DFT results

bare hexagonal La2O3(0001), S atom (in SH; bonded to H, and to 3 La of the surface) of reacted H2S (split into SH (on La) and H (on O)), coverage 0.83 per nm²
functional: r2SCAN ΔSCF on r2SCAN+rVV10 geometries
remark: its lab check passed, but had no case like this; other products may be lower; a little less sure, as it converged slowly
S 2p3/2 BE (vs. E_vac of the adsorbate-free surface, one-point calibration to experiment): 166.07 eV

SiO2 film on the Si(001) substrate, added S atom (bonded to 1 Si at 2.00 Å; 2.7 Å into the amorphous SiO2 from the interface) at a Si dangling bond (backed by three O) with added S (charge -1; 2.9 Å into the amorphous SiO2 from the interface) in a stack
functional: HSE06 ΔSCF
remark: atoms' shifts narrowly missed their lab check; one small model of the interface
S 2p3/2 BE (vs. Si VBM, calibrated to one measured peak): 159.04 eV

adsorbate-free Ta (110) facet, S atom (bonded to H and C, and to 2 Ta of the surface) of intact adsorbed EtSH, adsorbed at a surface density of 0.81 × 10¹⁴ per cm²
functional: RPBE ΔSCF on r2SCAN+rVV10 geometries
remark: its lab check passed, but had no case like this; at best metastable, as a reacted form is lower
S 2p3/2 core-level binding energy (CLBE, Fermi-level reference, aligned to one measured peak): 163.78 eV